DFT results

PET-OMat-S (machine-learned potential) predicts that AlAgNi2 [Fm-3m, cubic] has an elastic modulus C11 of 138.2 GPa, an elastic modulus C12 of 154.3 GPa and an elastic modulus C44 of 63.75 GPa.